YAl₂N₃ (P3̄m1), in the unit cell of YSc₂N₃ | HSE06 | calculated smallest valence-to-conduction band gap at the same k-point 2.589 eV